Computed values

crystal & symmetry & system & method & remark & E$_{surf}$ [J m⁻²] \\
\hline
K$_{2}$Sn$_{3}$Te$_{5}$ (potassium tin telluride) & C2/m, No. 12 & (010)-oriented surface, film thickness 9.0 Å & PBEsol+D3(BJ) & doubtful: it includes the strain energy of another functional's geometry & 0.50 \\
SrV2O6 & C2/m & (110) surface, 13.4 Å film & SCAN+rVV10 & doubtful: it includes the strain energy of another functional's geometry & 0.71 \\
BaZnO$_{2}$ (barium zinc oxide) & Pnma, No. 62 & (100)-oriented surface, film thickness 14.9 Å & PBEsol+D3(BJ) & doubtful: it includes the strain energy of another functional's geometry & 1.57 \\
LiAgC$_{2}$ (lithium silver carbide) & P$\bar{6}$m2, No. 187 & (11$\bar{2}$0)-oriented surface, film thickness 9.4 Å & HSE06 & - & 0.24 \\
Hg$_{2}$SeTe(110) & I$\bar{4}$2d, No. 122 & film thickness 9.0 Å & WC & doubtful: it includes the strain energy of another functional's geometry & 0.25 \\
Zr$_{2}$TiNbN$_{4}$ (zirconium titanium niobium nitride) & P4mm, No. 99 & (110)-oriented surface, film thickness 8.9 Å & MACE-MPA-0 (machine-learned potential) & - & 1.21 \\
L12-ordered Cu$_{3}$Ag(111) & - & film thickness 8.6 Å & LDA (VWN) & doubtful: it includes the strain energy of another functional's geometry & 1.51 \\
Sc2ZrGa2 & P4/mbm & (100) surface, 11.4 Å film & PET-OMAD-S (machine-learned potential) & - & 1.62 \\
V$_{2}$Al$_{3}$ intermetallic & P4$_{1}$32, No. 213 & (001)-oriented surface, film thickness 10.0 Å & r2SCAN+rVV10 & - & 1.98 \\
CaHOF(010) & Pmn2$_{1}$, No. 31 & film thickness 11.1 Å & rVV10 & doubtful: it includes the strain energy of another functional's geometry & 0.61 \\
NbGe (niobium germanide) & P2$_{1}$3, No. 198 & (001)-oriented surface, film thickness 10.2 Å & HSE06 & doubtful: it includes the strain energy of another functional's geometry & 1.88 \\
TaNi$_{3}$ intermetallic & R$\bar{3}$m, No. 166 & (0001)-oriented surface, film thickness 12.8 Å & EAM (force field) & - & 2.07 \\
Ba$_{5}$SSe$_{4}$(100) & Immm, No. 71 & film thickness 4.6 Å & PBEsol+D3(BJ) & doubtful: it includes the strain energy of another functional's geometry & 0.72 \\
WPt$_{3}$ intermetallic & Pmmn, No. 59 & (001)-oriented surface, film thickness 9.7 Å & EAM (force field) & - & 1.97 \\
YScO$_{4}$ (yttrium scandium oxide) & Cm, No. 8 & (010)-oriented surface, film thickness 3.5 Å & PBEsol & - & 1.16 \\
VMo2 & I4/mmm & (001) surface, 4.6 Å film & r2SCAN & - & 3.62 \\
Rb(001) & I4/mmm, No. 139 & film thickness 21.3 Å & HSE06 & doubtful: it includes the strain energy of another functional's geometry & 0.09 \\
PdNiIn3 & P-3m1 & (11-20) surface, 8.9 Å film & r2SCAN+rVV10 & - & 1.20 \\
MoAlN2 & P3m1 & (11-20) surface, 4.5 Å film & r2SCAN & - & 1.50 \\
Pb3SnS4 & C2/m & (010) surface, 6.2 Å film & PBEsol & - & 0.58 \\
Ag$_{2}$In intermetallic & Pnma, No. 62 & (001)-oriented surface, film thickness 13.2 Å & rev-vdW-DF2 & doubtful: it includes the strain energy of another functional's geometry & 0.91 \\
TiV$_{5}$Mn$_{4}$ intermetallic & P4/mmm, No. 123 & (101)-oriented surface, film thickness 11.2 Å & PET-OMat-S (machine-learned potential) & - & 2.92 \\
Sn$_{5}$SSe$_{4}$(100) & I4/mmm, No. 139 & film thickness 8.4 Å & r2SCAN & - & 0.12 \\
TaWSi (tantalum tungsten silicide) & Ima2, No. 46 & (010)-oriented surface, film thickness 6.0 Å & PET-MAD-S 1.6 (machine-learned potential) & - & 3.32 \\
CrAu$_{8}$Ag$_{2}$ intermetallic & P$\bar{1}$, No. 2 & (100)-oriented surface, film thickness 9.8 Å & PBEsol & not the ground state & 1.25 \\
TiRhGe (titanium rhodium germanide) & P6$_{3}$/mmc, No. 194 & (10$\bar{1}$0)-oriented surface, film thickness 11.2 Å & r2SCAN & - & 1.96 \\
BeZn$_{2}$Te$_{3}$ (beryllium zinc telluride) & Imm2, No. 44 & (100)-oriented surface, film thickness 4.2 Å & r2SCAN+rVV10 & doubtful: it includes the strain energy of another functional's geometry & 0.38 \\
TiAgZnIn & P4mm & (110) surface, 6.3 Å film & r2SCAN & - & 1.23 \\
RuPt$_{8}$ intermetallic & I4/mmm, No. 139 & (110)-oriented surface, film thickness 11.7 Å & HISS & doubtful: it includes the strain energy of another functional's geometry & 1.94 \\
Zn$_{3}$In intermetallic & Cmcm, No. 63 & (110)-oriented surface, film thickness 9.7 Å & PET-OMat-S (machine-learned potential) & - & 0.44 \\
LaZrNi$_{2}$Ge$_{2}$ (lanthanum zirconium nickel germanide) & P$\bar{3}$m1, No. 164 & (11$\bar{2}$0)-oriented surface, film thickness 6.3 Å & rev-vdW-DF2 & doubtful: it includes the strain energy of another functional's geometry & 1.78 \\
Ta$_{3}$Mo$_{4}$ intermetallic & I4/mmm, No. 139 & (001)-oriented surface, film thickness 11.2 Å & r2SCAN & - & 4.08 \\